{"formula": "reduced-density amorphous InGaZnO4 (ρ = 5.53 g cm⁻³)", "case": "O atom (bonded to 2 In and 2 Zn at 1.89 to 2.21 Å), defect-free, melt-quenched sample 5", "xc": "r²SCAN", "remark": "such values missed their lab check; a learned potential made the glass", "electric quadrupole coupling constant C_Q of the O-17 nucleus [MHz]": 1.70, "quadrupole asymmetry parameter η": 0.16}